[HSE06-D3(BJ)//r²SCAN+rVV10] (101) face of α-cristobalite (SiO2) bearing 4.9 single silanols (≡Si–OH) per square nanometre, reaction O-GaEt2* + H → O-GaEt(CH2CH2)* + H2 (hydrogen abstraction by a radical; following O-H* + GaEt3 → O-GaEt2* + C2H6; the grafted Ga is bonded to one O and one OH of the surface), 1.63 nm² cell: lowest unoccupied level of the slab (after the step, with any gaseous product gone, relative to vacuum) = -1.48 eV
[HSE06-D3(BJ)//r²SCAN+rVV10] otherwise clean GaP(110), reaction H* + H* → H2(g) (recombinative desorption) at two top atoms that face each other across a trough (Ga-H and P-H), 1.25 nm² cell (remark: its k-points omit Γ, so the gap may be too wide): lowest unoccupied level of the slab (after the step, with any gaseous product gone, relative to vacuum) = -3.70 eV
[HSE06-D3(BJ)//r²SCAN+rVV10] hydroxylated α-Al2O3(0001), with 15.3 bridging OH per nm², reaction O-H* + GeH4 → O-GeH3* + H2 (first ligand exchange), 1.37 nm² cell: lowest unoccupied level of the slab (after the step, with any gaseous product gone, relative to vacuum) = -0.78 eV
[r²SCAN+rVV10] (2×1)-reconstructed Si0.5Ge0.5(100) surface with each dimer atom terminated by one hydrogen atom, etch step (*Ge)2(*SiH)Ge• + CH2F2(g) → (*Ge)2(*SiH)GeF + CH2F(g) (the dangling bond taking F from CH2F2), 1.22 nm² cell (remark: its k-points omit Γ, so the gap may be too wide; one random arrangement of the alloy): lowest unoccupied level of the slab (after the step, with any gaseous product gone, relative to vacuum) = -3.73 eV
[HSE06-D3(BJ)//r²SCAN+rVV10] H/Si(100)-(2×1) with H-Si-Si-H dimers, etch step (*Si)2(*SiH)Si• + CH3F(g) → (*Si)2(*SiH)SiF + CH3(g) (the dangling bond taking F from CH3F), 1.18 nm² cell (remark: its k-points omit Γ, so the gap may be too wide): lowest unoccupied level of the slab (after the step, with any gaseous product gone, relative to vacuum) = -3.61 eV
[HSE06-D3(BJ)//r²SCAN+rVV10] amorphous InGaZnO4 with 6.9 OH per nm², reaction O-H* + GaMe3 → O-GaMe2* + CH4 (first ligand exchange), 1.16 nm² cell (remark: one patch of a glass that a learned potential made): lowest unoccupied level of the slab (after the step, with any gaseous product gone, relative to vacuum) = -3.87 eV
[r²SCAN+rVV10] diamond(111) bearing one H atom on each of its top C atoms, etch step (*C)3CH + CF3(g) → (*C)3C• + CHF3(g) (CF3• taking H), 0.88 nm² cell (remark: its k-points omit Γ, so the gap may be too wide): lowest unoccupied level of the slab (after the step, with any gaseous product gone, relative to vacuum) = -1.83 eV
[HSE06-D3(BJ)//r²SCAN+rVV10] (0001) face of β-Si3N4 bearing 6.0 NH2 and 6.0 NH per 100 Å², reaction N-H* + B(NMe2)3 → N-B(NMe2)2* + HNMe2 (first ligand exchange), 1.50 nm² cell: lowest unoccupied level of the slab (after the step, with any gaseous product gone, relative to vacuum) = -0.80 eV
[HSE06-D3(BJ)//r²SCAN+rVV10] Ge(111), with one H on each top Ge atom, etch step (*Ge)GeHCl2 → *GeH + GeCl2(g) (GeCl2 leaving), 1.25 nm² cell (remark: its k-points omit Γ, so the gap may be too wide): lowest unoccupied level of the slab (after the step, with any gaseous product gone, relative to vacuum) = -3.05 eV